Simulation summary

In the lab, WS2 (P63/mmc) shows a density of 7.6 g/cm³. r²SCAN+D4 predicts that tungsten disulphide (WS₂) (P31m, trigonal) has a density of 7.36 g/cm3 and an energy relative to the most stable decomposition products of 207 meV per atom.